First-principles data

(101)-oriented alpha-cristobalite SiO<sub>2</sub> with a silanol number of 4.9 OH/nm2 (all single silanols), reaction O-Pd(acac)* + N2H4 → O-Pd(NHNH2)* + Hacac (co-reactant's ligand exchange; following O-H* + Pd(acac)2 → O-Pd(acac)* + Hacac; the grafted Pd is bonded to one O and one OH of the surface), slab area 1.63 nm² per cell / HSE06-D3(BJ)//r2SCAN+rVV10 with a ωB97M-V cluster correction (remark: not checked against measurements; includes a rearrangement of the surface) / energy change on reactant adsorption (adsorbed minus separated) -1.66 eV
clean InAs(001)-β2(2×4), reaction GaCl3(g) → GaCl2* + Cl* (dissociative adsorption) at the two atoms of one dimer (bare As and bare As), the dimer is a top one, 2.96 nm² cell / RPBE//r2SCAN+rVV10 (remark: not checked against measurements) / energy of adsorption before reaction, with negative values for bound states -0.75 eV / energy change on going from the separated reactants to the product 0.91 eV / reaction energy at the most stable site found, from separated reactants to product 0.38 eV
germanium (100) surface in the 2×1 reconstruction with one hydrogen atom at each end of every dimer, etch step Br2(g) → Br (held as an anion, near the surface but with no covalent bond to it) + Br (on a further Ge and a further Ge), with the surface's Ge-Ge parted (the first reaction of Br2 near the Ge-Ge back bond of (*Ge)2GeBr2; once the site has reacted with 1 HBr), supercell cross-section 1.28 nm² / RPBE//r2SCAN+rVV10 (remark: not checked against measurements) / energy change on adsorption of the intact reactant (negative if bound) 0.10 eV / E<sub>rxn</sub> (product minus isolated reactants) 0.42 eV
LiF(100) slab, ligand transfer F* + GaCl3 → Cl* + GaFCl2, which hands Cl to a top Li atom (originally bonded to 5 F), 1.18 nm^2 surface supercell / ωB97M-V//r2SCAN+rVV10 (remark: not checked against measurements) / energy of adsorption before the reaction step (negative if bound) -1.27 eV / ΔE (separated reactants → separated products, most stable surface structure found) 0.62 eV
bare silicon (001) wafer surface, 2×1 reconstructed, reaction Si4H10(g) → Si2H5* + Si2H5* (dissociative adsorption; the two halves go to the two atoms of one dimer) at whichever two nearby dimer atoms give the lowest path (bare Si and bare Si), periodic surface cell, 2.36 nm² / RPBE//r2SCAN+rVV10 (remark: not checked against measurements) / energy of adsorption before reaction, with negative values for bound states 0.18 eV / energy change on going from the separated reactants to the product -1.48 eV / reaction energy at the most stable site found, from separated reactants to product -1.52 eV
hydroxylated HfO<sub>2</sub> (monoclinic) (-111), 2.3 terminal + 2.3 bridging OH/nm^2, reaction O-Si(OEt)3* + H2O → O-Si(OH)(OEt)2* + EtOH (co-reactant's ligand exchange; following O-H* + Si(OEt)4 → O-Si(OEt)3* + EtOH; the grafted Si is bonded to two O of the surface), periodic surface cell, 1.31 nm² / RPBE//r2SCAN+rVV10 (remark: not checked against measurements) / energy of adsorption before reaction, with negative values for bound states -0.62 eV / reaction energy for the lowest-energy site found, between separated reactants and separated products -0.23 eV
β-phase Si<sub>3</sub>N<sub>4</sub> (0001) surface functionalized with OH at 6.0 groups/nm² and NH at 6.0 groups/nm², etch step (*N)2(*NH)SiF + HF(g) → (*N)(*NH)SiF2 + *NH (HF breaking the Si-N back bond (to *N), with a neighbouring group of the surface as the proton's relay), supercell cross-section 1.50 nm² / HSE06-D3(BJ)//r2SCAN+rVV10 (remark: not checked against measurements; the surface is metastable, as it has a lower form) / energy change on adsorption of the intact reactant (negative if bound) -0.56 eV / E<sub>rxn</sub> (product minus isolated reactants) 0.29 eV / reaction energy from separated reactants to product at the most favorable site found -0.10 eV
HfF<sub>4</sub>(-111) slab, ligand transfer F* + Si(CH3)4 → CH3* + SiF(CH3)3, which hands CH3 to a top Hf atom (originally bonded to 6 F), 1.78 nm^2 surface supercell / rev-vdW-DF2//r2SCAN+rVV10 (remark: not checked against measurements) / energy of adsorption before the reaction step (negative if bound) -0.29 eV / overall reaction energy, separated reactants to separated products 0.73 eV / energy of reaction from the isolated reactants to the adsorbed products, without desorption 0.34 eV / product desorption energy 0.40 eV
Si0.5Ge0.5(100)-(2×1), with one F on each dimer atom, etch step F2(g) → F (on a further Ge and a further Si) + F (on the site's neighbour Si), with the surface's Ge-Si parted (the first reaction of F2 near the Ge-Si dimer bond of (*Ge)(*Si)(*SiF)GeF), at a site with one Ge that starts bonded to F at 1.75, Si at 2.40, Si at 2.47 and Ge at 2.44 Å, 1.22 nm² cell / RPBE//r2SCAN+rVV10 (remark: not checked against measurements; one random arrangement of the alloy) / energy change on adsorption of the intact reactant (negative if bound) 0.19 eV / E<sub>rxn</sub> (product minus isolated reactants) -5.76 eV
fluorinated m-ZrO<sub>2</sub>(-111) with 18.0 F/nm², ligand transfer F* + SnCl4 → Cl* + SnFCl3, which hands Cl to a top Zr atom (originally bonded to 5 F and 3 O), 1.33 nm^2 surface supercell / r2SCAN+rVV10 (remark: not checked against measurements; the starting site has a lower form; the surface is metastable, as it has a lower form) / energy of adsorption before the reaction step (negative if bound) -0.55 eV / energy of reaction from the isolated reactants to the adsorbed products, without desorption -0.06 eV